| crystal | system | theory | remark | nuclear quadrupole coupling constant C_Q of ¹⁷O [MHz] |
|---|---|---|---|---|
| amorphous mixed oxide of indium, gallium and zinc in the atomic proportions 2:3:1 | O atom (bonded to 1 In, 1 Ga and 1 Zn; 2.64 Å from the defect) at interstitial H (charge +1; as a hydroxyl; nearest metals Ga at 2.3 Å, Zn at 2.5 Å, In at 2.6 Å, Ga at 3.0 Å and In at 3.2 Å) | LAK on r²SCAN geometries | such values missed their lab check; a learned potential made the glass; the sign means little, as η is near 1 | 3.69 |